Computed values

PBEsol+D3 gives TlInO2 (space group R-3m, rhombohedral) a mean atomic volume of 15.3 Å³ per atom.